crystal & space group & case & functional & result \\
\hline
HfO6SnZn2 & R3, No. 146 & +1.6% biaxial strain parallel to (11-20), zero out-of-plane strain & DFT-PBEsol & strain energy per atom 6.520 meV/atom; average of the two in-plane principal stresses (tension taken as positive) 5.861 GPa \\
cubic BAs & F-43m & +2.25% shear strain between [001] and [110] & TPSS & strain energy per atom 3.183 meV/atom; τ_shear 3.260 GPa \\